Compound & Space group & Case & Functional & Remark & Result \\
\hline
isolated neutral Ni–Lu atom pair & - & b = 0 trajectory on the lowest electronic state found, as a function of relative translational energy & scalar-relativistic PBE0 & not checked against measurements & internuclear separation at closest approach for E = 1000 eV 0.638 Å; internuclear separation at closest approach for E = 3000 eV 0.4649 Å \\
Eu-doped monoclinic Hf$_{0.5}$Zr$_{0.5}$O$_{2}$ (P21/c) with Eu on 6.25% of cation sites and charge-compensating vacancies on 1.56% of O sites & - & fully relaxed, single Hf$_{15}$Zr$_{15}$Eu$_{2}$O$_{63}$ SQS & r2SCAN+rVV10 & - & average Bader charge of Eu 2.21 e; average Bader charge of Hf 2.72 e; average Bader charge of Zr 2.67 e; average Bader charge of O -1.35 e \\
c-Si & - & W$_\text{i}$ defect & HSE06 hybrid DFT & a lower state may be missing; this method missed its lab check on levels & luminescence band width at 300 K for capture of an electron by the defect with charge +1 0.18 eV \\
an isolated pair of neutral Os and Bi atoms & - & lowest electronic state found & scalar-relativistic r2SCAN & - & highest occupied one-electron energy level at an internuclear separation of 1.6 Å -4.44 eV; highest occupied one-electron energy level at an internuclear separation of 1.8 Å -5.09 eV; highest occupied one-electron energy level at an internuclear separation of 2 Å -4.70 eV; highest occupied one-electron energy level at an internuclear separation of 2.2 Å -4.49 eV; highest occupied one-electron energy level at an internuclear separation of 2.4 Å -4.37 eV \\
SiGe (F-43m) with Tl replacing 3.12% of the Si atoms (7.3×10²⁰ cm⁻³) & - & ordered alloy, neutral dopants in a periodic supercell, undoped r2SCAN lattice parameters, without SOC & TASK on r2SCAN geometries & not checked against measurements & energy of the lowest split conduction-band-edge level in the doped crystal relative to the undoped edge 0.037 eV; spectral weight of the lowest CBM-derived level 86 %; dopant-induced shift of the second-lowest CBM sublevel 0.184 eV; spectral weight of the second-lowest level formed by splitting of the conduction band edge E$_{c}$ 11 % \\
tetragonal Al$_{3}$Ti & #139 & freestanding 0.79-nm-diameter nanowire oriented along the [100] direction, D022 structure, 12 atoms per repeat, as Al9Ti3 & PBEsol on rescaled r2SCAN geometries & not checked against measurements & per-atom excess energy E$_{exc}$ vs. bulk (0 K) 1.091 eV/atom; excess energy normalized by the nominal surface area at 0 K 2.21 J/m2 \\
amorphous In-Ga-Zn-O (In:Ga:Zn = 1:2:1) & - & O atom (bonded to 1 In, 1 Ga and 2 Zn at 1.95 to 2.15 Å), quenched, defect-free, sample ID 3 & r2SCAN with semicore states & such values missed their lab check; a learned potential made the glass & ¹⁷O C_Q 2.32 MHz \\
the gas-phase reaction Hf(MeCp)2(CH3)2 + Si(OH)(NH2)3 → Hf(OSi(NH2)3)(MeCp)(CH3)2 + MeCpH & - & second reactant: a molecular model of a silanol on nitride; surface modeled: silicon nitride; MeCpH: 1-methylcyclopentadiene & ωB97X-D3(BJ) & - & Hf-O distance (new bond, first product) 1.95 Å; MBO of the newly formed Hf–O bond in product 1 1.00; first product's Hirshfeld charge on hafnium 0.68 e; new H–C bond length in the second product 1.11 Å; Mayer bond order (MBO) of the newly formed H–C bond in the second product 0.92 \\
polar orthorhombic HfO$_{2}$ (space group 29) with cation-site Sm at 12.5% and compensating O vacancies on 3.12% of the O sublattice & - & all stresses relaxed to zero, one SQS model Hf$_{28}$Sm$_{4}$O$_{62}$, homogeneous (not domain-wall) switching with polar and spacer layers swapped & DFT-LDA & the same calculation in r2SCAN+rVV10 missed its lab check; includes an atom's hop to another site; real films switch at far lower fields & intrinsic switching field from the maximum slope of the energy path, forward 9.1 MV/cm; intrinsic coercive field from max. dE/dP along the path, backward switching 3.9 MV/cm \\
EtSH adsorbed on Ir(111), with a quarter layer of O in fcc hollows (2×2) & - & coverage 0.98 per nm², intact & rev-vdW-DF2 & - & shortest adsorbate–surface S–Ir distance 2.34 Å \\
diamond-cubic Ge & - & Ba$_\text{Ge}$ defect & HSE06 hybrid DFT & an unsure finite-size correction; not converged with the cell's size; spin-orbit coupling matters here, and is left out; a charge may not be stable; this method missed its lab check & (-1/0) acceptor level above the valence band 0.36 eV; (-1/0) acceptor level below the conduction band 0.40 eV \\
monoclinic ordered Hf$_{0.5}$Zr$_{0.5}$O$_{2}$ & #7 & O$_\text{i}$–O$_\text{i}$ complex, polar orthorhombic phase, Hf and Zr in alternate (001) planes, charge 0, on the O site with 2 Zr at 2.04 to 2.16 Å and 1 Hf at 2.13 Å, atom: Hf with 8 O at 2.04 to 2.66 Å, 2.7 Å from the defect & r2SCAN meta-GGA & - & QTAIM atomic charge of Hf in the ground state 2.66 e; defect-induced change in the Bader charge on hafnium 0.00 e \\